Computed values

| formula | symmetry | method | energy relative to the Pca21 structure [meV/atom] |
|---|---|---|---|
| monoclinic HfO2 | P21/c | MACE-MPA-0+D3(BJ) (machine-learned potential) | -14.34 |